DFT results

| Crystal | Symmetry | Theory | ⟨V_Bader⟩(Sm) [Å³] | ⟨V_Bader⟩(Ni) [Å³] | ⟨V_Bader⟩(B) [Å³] |
|---|---|---|---|---|---|
| SmNiB4 | I4/mmm | r²SCAN | 15.6 | 11.4 | 8.7 |